First-principles data

Crystal  Case  Functional  Remark  Co-adsorption energy of both molecules before reaction (negative if bound) [eV]  Reaction energy (from the separated reactants to the separated products) [eV]  Reaction energy (from the separated reactants to the adsorbed products, before desorption) [eV]  Desorption energy of both gaseous products [eV]
hydroxylated α-cristobalite SiO2(101) with 4.9 single silanols per nm²  reaction O-Co(C5H5)* + H2O + H2O → O-Co(OH)* + CpH + H2O (co-reactant's ligand exchange; following O-H* + CoCp2 → O-Co(C5H5)* + CpH; the grafted Co is bonded to one O and one OH of the surface), slab model with a 1.63 nm² lateral cell  rev-vdW-DF2//r2SCAN+rVV10  not checked against measurements; the reference surface isn't in its lowest form; the reference surface relaxed to a lower form  -1.49  0.54  -1.45  1.99